Crystal, Symmetry, System, Theory, Remark, Result
clean monoclinic ZrO2(001) slab, -, "O atom (in ClMoO2; bonded to Mo, and to Zr of the surface; O-Mo 1.78 Å, O-surface Zr 2.14 Å) of reacted MoO2Cl2 (split into ClMoO2 (on O and Zr) and Cl (on Zr)), coverage 0.93 per nm²", r²SCAN on r²SCAN+rVV10 geometries, "the surface is metastable, as it has a lower form; other products may be lower", "ground-state Bader charge of O -1.05 e; final-state Bader charge of O, including the core-hole charge -0.69 e; increase in the adsorbate's Bader electron population with the core hole (an overestimate of the charge transfer) 0.38"
monoclinic HfO2, P21/c, "Y on Hf's site next to interstitial F, charge -2", DFT-r2SCAN, -, Bader charge on a single O atom at 1.9 Å from the defect centre -1.29 e; Bader charge on a single O atom at 2.0 Å from the defect centre -1.29 e; Bader charge on a single O atom at 2.5 Å from the defect centre -1.37 e; Bader charge on a single O atom at 2.7 Å from the defect centre -1.30 e; Bader charge on a single Hf atom at 2.8 Å from the defect centre 2.65 e; Bader charge of one O atom 3.0 Å from the defect center (lower value of the 2 types at that distance) -1.36 e